Crystal  Symmetry  System  Method  Change in the relaxation volume on pairing [Å³]  Largest displacement of a host atom [Å]  Bader charge of Cl [e]  Shortest Cl-Cu distance [Å]  Displacement of Cl off the lattice site [Å]  Bader charge of O [e]
Cu  #225  Cl-O pair (Cl on Cu's site and interstitial O), cell with 108 lattice sites, defect–defect distance 3.53 Å, 1 bridging host atom, O 6-fold coordinated to Cu  r²SCAN  1.0  0.32  -0.61  2.40  0.38  -1.14